Calculated properties

formula & symmetry & system & functional & remark & result & measured \\
\hline
ZnCl$_2$ & P$\bar{3}$m1, no. 164 & - & rev-vdW-DF2 & - & calculated density 3.563 g cm⁻³; mean nearest-neighbour (NN) spacing 2.473 Å; unit-cell parameter a 3.562 Å; unit-cell edge length c 5.779 Å; Zn-site bond length averaged over the 6 nearest neighbours 2.473 Å & ZnCl2 (α, I-42d): density 2.91 g/cm³ \\
HGaO$_2$ & P2$_1$3, no. 198 & - & LDA & doubtful: it includes the strain energy of another functional's geometry & energy difference ΔE with respect to the Pmn21 phase 82.81 meV atom⁻¹ & - \\
ScHf$_2$TaO$_8$ & I$\bar{4}$, no. 82 & +3% biaxial strain parallel to (001), zero out-of-plane strain & PBE & doubtful & hole eff. mass (directional harmonic avg.) 1.809 m_e & - \\
LiAu7O4 & C2/m & - & SevenNet-l3i5 (machine-learned potential) & - & B$_0$ 81 GPa & - \\